DFT results

According to r2SCAN meta-GGA, radium zirconium oxide (Ra3Zr2O7) [I4/mmm] has a shear modulus of 62 GPa and a Young's modulus of 159 GPa.
At the r2SCAN meta-GGA level, silver scandium molybdenum oxide (AgSc16Mo7O48) [Fmmm] shows a net magnetic moment of 0.0 μB per atom.
At the r2SCAN meta-GGA level, the (001) surface of Mn-Ni compound Mn2Ni [I4/mmm] shows a surface energy of 1.5 J/m².
According to GGA-PBEsol, La3Ni2Si2N3 [I4/mmm] has a bulk modulus of 148 GPa.
According to r2SCAN+rVV10, a N interstitial defect (N_i) in Sc5SbTe5 [C2/m] has a volume that one added N atom takes up of 16.1 Å³ and a change of the cell's net moment with one N atom added of 0.00 μB.
At the r2SCAN meta-GGA level, TiMnB3 [Cmcm] shows a shear modulus of 231 GPa and a Young's modulus of 525 GPa.
According to r2SCAN meta-GGA, Ba2CdTe3 [Pnma] has an energy of the cheapest swap of two unlike atoms of 2.51 eV.
According to r2SCAN meta-GGA, W2Mo [Fd-3m] has a volume of 17 Å³ per atom.
At the band alignment in G0W0 (on r2SCAN's bands) level, BaTaO2N(201) surface [P4/mmm] shows an ionisation energy by G0W0 of 4.74 eV and an electron affinity by G0W0 of 3.19 eV.
According to r2SCAN+rVV10, the (010) surface of Cd2NiTeO6 [P21/c] has a semilocal ionisation energy of 7.13 eV and a semilocal electron affinity of 5.67 eV.
According to r2SCAN+rVV10, the (110) surface of sodium copper phosphide (Na2CuP) [Cmcm] has a surface energy of 0.6 J/m².
According to r2SCAN meta-GGA, CdAlSbTe [R3m] has a calculated band gap of 1.4 eV.